Computed values

Q: What does harmonic transition-state theory on optB88-vdW//rev-vdW-DF2 give for the reaction RuH$_{2}$* + H* → RuH* + H$_{2}$* on the Ru(0001) surface (remark: the same calculation in rev-vdW-DF2 missed its lab check on barriers)?
A: The log10 of the forward rate constant in site⁻¹ s⁻¹ at 200 °C and unit coverages is 3.9, the log10 of the forward rate constant in site⁻¹ s⁻¹ at 300 °C and unit coverages is 5.9, the log10 of the forward rate constant in site⁻¹ s⁻¹ at 400 °C and unit coverages is 7.2 and the log10 of the backward rate constant in site⁻¹ s⁻¹ at 300 °C and unit coverages is 10.3.

Task: estimate the harmonic transition-state theory on optB88-vdW//rev-vdW-DF2 result for the reaction MoOCl$_{4}$* + Si* → MoOCl$_{3}$* + SiCl* on the Mo(321) surface (remark: the same calculation in rev-vdW-DF2 missed its lab check on barriers; close to its periodic image, so may depend on the cell's size; only an estimate, as no saddle converged; further bonds break past the saddle).
Answer: log10 of the forward rate constant in site⁻¹ s⁻¹ at 200 °C and unit coverages 9.4, log10 of the forward rate constant in site⁻¹ s⁻¹ at 300 °C and unit coverages 10.0, log10 of the forward rate constant in site⁻¹ s⁻¹ at 400 °C and unit coverages 10.3 and log10 of the backward rate constant in site⁻¹ s⁻¹ at 300 °C and unit coverages 7.1